First-principles data

- TiPt2Cu (P4/mmm): r2SCAN lattice parameter a 3.242 Å, lattice parameter c 5.510 Å, crystallographic density D_x 14.38 g/cm³, avg. NN distance r_NN 2.668 Å, shortest interatomic contact 2.662 Å